| compound | symmetry | case | method | remark | net moment [μB per atom] |
|---|---|---|---|---|---|
| RuRh2Co intermetallic | No. 123 | - | r2SCAN meta-GGA | - | 0.64 |
| Fe3Co2Pt4Ni intermetallic | No. 25 | (110) face, 6.4 Å thick film | r2SCAN meta-GGA | - | 1.60 |
| rubidium manganese bromide Rb3Mn2Br7 | No. 139 | (100) face, 7.9 Å thick film | HISS | not the ground state | 0.83 |
| rutile VO2 | P42/mnm | (101) surface, 9.5 Å film | r2SCAN meta-GGA | - | 0.33 |
| CoPt2Ni intermetallic | No. 25 | (110) face, 4.3 Å thick film | r2SCAN meta-GGA | - | 1.01 |
| Hf2FeNi6 intermetallic | No. 12 | - | OFR2 | - | 0.37 |
| chromium gallium selenide CrGaSe3 | No. 36 | ultrathin sheet, 1-layer-thick film | SOGGA | - | 0.60 |
| titanium manganese cobalt germanide TiMnCoGe | No. 216 | (110) face, 8.1 Å thick film | r2SCAN meta-GGA | doubtful | 0.75 |
| cobalt platinum silicide Co2PtSi2 | No. 127 | (100) face, 9.9 Å thick film | DFT-LDA | - | 0.09 |
| Sc5Co4Ga intermetallic | No. 123 | (101) face, 9.2 Å thick film | rev-vdW-DF2 | - | 0.13 |
| L21 NdCu2In | - | - | MS-B86bl | - | 0.84 |
| FePd5 intermetallic | No. 65 | (010) face, 17.2 Å thick film | DFT (PBEsol) | - | 0.81 |